Within RPBE at r2SCAN's lattice, Mg on In's site next to Si on In's site in zinc-blende InP (F-43m) (charge 0, Cs symmetry, local vibrational mode: the highest of 12 found about its light atoms, mainly a stretch of P-Si) (remark: further local modes may be missing) is found to have a harmonic mode frequency ω (64-site supercell, Brillouin zone sampled at one point) of 430 cm^-1.
An O atom (in C2H3O2; bonded to C, and to Sn of the surface; one of 2 alike) of reacted acetic acid (split into C2H3O2 (on Sn) and H (on O)) on bare rutile SnO2(110) (coverage 0.78 per nm²) was studied in r2SCAN on r2SCAN+rVV10 geometries (remark: other products may be lower), where its initial-state Bader charge of O (no core hole) equals -1.22 e, its final-state Bader charge of O, including the core-hole charge equals -0.72 e and its core-hole-induced increase in the adsorbate's Bader electron count (overestimates CT) equals 0.24.
Within one-shot HSE06 on r2SCAN+rVV10 orbitals and geometries, a free-standing (100) slab of nonpolar orthorhombic (Pbcn) Hf0.5Zr0.5O2 with 6 cation layers (1 O replaced (2 F for each) per 30 Å² surface cell per side, layer-by-layer Hf/Zr ordering, indices of the 4.9 × 5.7 × 5.2 Å bulk cell) (remark: not checked against measurements; the bare film is only metastable) is found to have a formation energy of the F-substituted slab from the clean slab and HF with loss of H2O, per O replaced by 2 F (negative if favourable) of -2.731 eV and a Δ(E_vac − E_VBM) relative to the bare film (bulk VBM, mean of the two faces) of 0.76 eV.
the aqueous cleavage of the Hf-N bond of HfF3-NHHf(OH)3 (a cluster model of the oxidised surface of a nitride of Hf) by water (3 further explicit waters, in pure water, hydrolysis) was studied in ωB97M-V/SMD//B3LYP-D4 (remark: this method missed its lab check; the change with temperature is unreliable; the metal has fewer neighbors than in many solids, so may react far more easily than its film; the metal may hold too few waters; ωB97M-V's barriers on metals are below measured ones; forms with a further bridge, which can be much lower, were left out), where its Gibbs free energy barrier at 80 °C (largest rise from the reactants or any preceding minimum) equals 59.2 kJ/mol, its decadic logarithm of the Eyring–Polanyi rate per bond in s⁻¹ at 80 °C in neat water equals 4.1, its Gibbs free energy barrier at 160 °C (largest rise from the reactants or any preceding minimum) equals 57.8 kJ/mol and its decadic logarithm of the Eyring–Polanyi rate per bond in s⁻¹ at 160 °C in neat water equals 6.0.
Within r2SCAN-D4//ωB97X-D3(BJ), the product complex of the gas-phase abstraction Ir(Me-amd)(CO)2 + O → Ir(CH3NC(CH3)NCH2)(CO)2 + OH (triplet; Me-amd: N,N'-dimethylacetamidinate) (remark: not checked against measurements) is found to have a relative enthalpy ΔH at 298 K (isolated reactants taken as zero) of -222.8 kJ/mol.
Silicon substituting for aluminum neighboring germanium substituting for aluminum in α-Al2O3 (R-3c, rhombohedral) (charge +1, spin 1/2, about C1 symmetry, nucleus: Al with 6 O at 1.84 to 2.00 Å, 3.43 Å from the atom with the most spin) was studied in DD-PBE0 on HSE06 geometries (remark: this charge is never the stable one; the isotropic part lacks core polarization), where its isotropic hyperfine parameter a for ²⁷Al equals 6.68 MHz and its b(²⁷Al) = (A_∥ − A_iso)/2 equals 0.96 MHz.
Within r2SCAN ΔSCF on r2SCAN+rVV10 geometries, an N atom (in C6H17HfN3; bonded to 2 C and Hf, and to Hf of the surface; N-C 1.48 Å, N-Hf 2.18 Å, N-surface Hf 2.39 Å) of the adsorbed product of the step O-Hf(NMe2)3* + O → O-Hf(NMe2)2(NMeCH2)* + OH (earlier: Hf(NMe2)4 binds at O-H and loses NMe2 as HNMe2) on hydroxylated m-HfO2(-111) with terminal and bridging OH coverages of 2.3 and 2.3 nm⁻² (at a coverage of 0.76/nm²) (remark: not checked against measurements; the product may have lower forms) is found to have a N 1s XPS peak shift in binding energy, with N bonded to 2 C and one Hf in vapor-phase Hf(NMe2)4 set to zero of 0.26 eV, a N 1s core-level shift in the initial-state approximation, referenced to N bonded to 2 C and Hf in gas-phase Hf[N(CH3)2]4 of 1.33 eV and a N 1s final-state shift referenced to N bonded to 2 C and Hf in gaseous TDMAHf of -1.07 eV.
the dissociation of adsorbed Rh(CH2CHCH2)3 into adsorbed Rh(CH2CHCH2)2(CH2CHCH) and H on NH-precovered Rh(211) (7.9 NH per nm²) (1.78 nm² of surface per periodic cell) was studied in optB88-vdW//rev-vdW-DF2 (remark: the same calculation in rev-vdW-DF2 missed its lab check on clean surfaces' barriers; the layer rearranges into a higher form than its reference, and a lower one may exist; the barrier may be too low, as DFT didn't follow the whole path), where its E_a,app (from the gas-phase reactant) equals -0.58 eV.
Within RPBE//rev-vdW-DF2, the elementary step Si2H6(ads) + F(ads) → SiH3SiH2(ads) + HF(ads) on tetragonal MoSi2(112) (Si termination) precovered with 14.5 F nm⁻² (1.24 nm² of surface per periodic cell) (remark: the surface itself rearranges; an adsorbed state may be short-lived; the layer rearranges into a higher form than its reference, and a lower one may exist; the layer has a lower arrangement that the search missed; the barrier may be too high, as the path starts above the reactants' lowest state; may include a further rebuilding of the surface) is found to have an activation barrier for the back reaction starting from separately adsorbed products of 1.89 eV.
The band of the O-H stretch of weakly hydrogen-bonded OH bonded to Si (the lower in wavenumber of 2 such; one mode per cell) at the reacting site after the step O-SiMe3* + ZnEt2 → O-ZnEt* + SiMe3Et (earlier: SiMe3(NMe2) binds at O-H and loses NMe2 as HNMe2) on (101) surface of α-cristobalite SiO2 with 4.9 Q³ silanols/nm² (cell covering 1.6 square nanometres) was studied in PBEsol (remark: not checked against measurements; the product may have lower forms; rough, from few k-points), where its total in-plane IR intensity per cell (both components added) equals 740 km/mol.
Cobalt diffusion by exchange with a vacancy in hexagonal hafnium boride HfB2 (P6/mmm, hexagonal) (Hf-substitutional, in a pair with V_Hf, rich limits at Δμ_i = 0 or zero vacancy formation energy, whichever is reached first, without other compounds) was studied in PBEsol on r2SCAN geometries (remark: the same calculation in r2SCAN missed its lab check; may not be converged with the cell's size; an upper bound; diffusion in real samples may be far faster), where its activation energy of diffusion with equilibrium vacancies, Hf-rich equals 9.87 eV and its activation energy of diffusion with equilibrium vacancies, B-rich equals 6.64 eV.
Within PBEsol on rescaled r2SCAN geometries, a substrate-free layer, 1.94 nm thick, parallel to the (100) plane of orthorhombic iridium silicide IrSi (Pnma, orthorhombic) (21-atomic-layer slab, Si-terminated on both sides, unrelaxed spacing of 1.00 Å to the subsurface Ir layer) (remark: this method missed its lab check on elements' work functions) is found to have a work function Φ of 5.01 eV.
an isolated slab of 6 cation layers cleaved from bulk rutile TiO2 (P42/mnm) along the (101) plane (p(2×1), 1 × (3 O → 2 N) per face per 50 Å² cell) was studied in r2SCAN+rVV10 (remark: not checked against measurements), where its expansion (+) or contraction (−) of the 1–2 cation layer spacing relative to bulk (numbering starts at the outermost layer, both faces averaged) equals -3.6 %, its expansion (+) or contraction (−) of the 2–3 cation layer spacing relative to bulk (numbering starts at the outermost layer, both faces averaged) equals -2.2 % and its expansion (+) or contraction (−) of the 3–4 cation layer spacing relative to bulk (numbering starts at the outermost layer, both faces averaged) equals 2.2 %.
Within r2SCAN, a Ga atom (bonded to 5 O; to 4 O without the defect; 3.46 Å from the defect) at an O vacancy holding one H (charge -1; as H on metal; the missing O was bonded to 1 In, 1 Ga and 2 Zn; nearest metals In at 2.0 Å, Zn at 2.0 Å, Zn at 2.1 Å, Ga at 2.2 Å and Zn at 3.4 Å) in a-InGaZnO (In:Ga:Zn = 1:1:2) (remark: not checked against measurements; a learned potential made the glass; metals trap two of the electrons, and in HSE06 such forms are almost never as stable as charge +1; without the cell's charged background, about 0.2 eV higher per unit of positive charge; with the core hole its sign may differ) is found to have an initial-state Ga 1s binding energy relative to the average for gallium in the defect-free film of -0.24 eV and an initial-state gallium 1s core-electron binding energy minus that of the same atom without the defect of -0.28 eV.
Within r2SCAN+rVV10//rev-vdW-DF2, the dissociation of adsorbed SiH(CH3)3 into adsorbed Si(CH3)3 and H on CH3-precovered Mo(110) (7.1 CH3 per nm²) (1.12 nm² of surface per periodic cell) (remark: the same calculation in rev-vdW-DF2 missed its lab check on clean surfaces' barriers; the clean surface's value is doubtful) is found to have a transition-state energy relative to that on the clean surface, both referenced to the gas phase of 0.40 eV.
Within r2SCAN + T-matrix and Boltzmann transport, chlorine substituting for carbon in 4H-SiC (P63mc, hexagonal) (4H structure, h site of the C sublattice, defect charge -1, 1 × 10^20 defects per cm³, scattering by free carriers omitted, mean over directions) (remark: this method missed its lab check on dopants that give free carriers) is found to have a lattice thermal conductivity at room temperature with defect scattering from the mass difference only of 322 W/mK.